How well do first-principles methods describe Sr3MgTa2O9 (P-3m1)?

Static dielectric constant. Calculations give 42.1 with r²SCAN. Measurements give 22 (perovskite, ceramic, at 7 GHz) and 21 (perovskite).